When an O vacancy next to 2 substitutional N on 2 neighboring O sites, near the interface of amorphous HfO<sub>2</sub> on amorphous In<sub>3</sub>GaZn<sub>2</sub>O<sub>8</sub> (0.5 Å into the amorphous In3GaZn2O8 from interface 1) is calculated with HISS (remark: one site in one model; the glass itself may hold the carrier; involves a charge at which two N have bonded as N2 or its anion; the defect moves or rebonds away from this site; the same calculation in HSE06 missed its lab check), the E<sub>t</sub> − E<sub>v</sub> (+5/-2), a-In<sub>3</sub>GaZn<sub>2</sub>O<sub>8</sub> is 2.88 eV.
When nitrogen on the oxygen site near the interface of a-Al<sub>2</sub>O<sub>3</sub> on a-In<sub>3</sub>GaZn<sub>2</sub>O<sub>8</sub> (0.1 Å into the amorphous In3GaZn2O8 from interface 1, at a site bonded to 1 Al + 1 Ga + 1 In) is calculated with HSE06 (remark: one site in one model; the glass itself may hold the carrier; includes a wider rearrangement of the stack; an unsure charge correction; its depth differs with its charge; this method missed its lab check), the E<sub>t</sub> − E<sub>v</sub> (+3/-1), a-In<sub>3</sub>GaZn<sub>2</sub>O<sub>8</sub> is 2.08 eV, the CTL (+3/-1) depth below the a-In<sub>3</sub>GaZn<sub>2</sub>O<sub>8</sub> CBM is 0.18 eV, the E<sub>t</sub> − E<sub>v</sub> (+3/-1), a-Al<sub>2</sub>O<sub>3</sub> is 1.91 eV and the CTL (+3/-1) depth below the a-Al<sub>2</sub>O<sub>3</sub> CBM is 3.53 eV.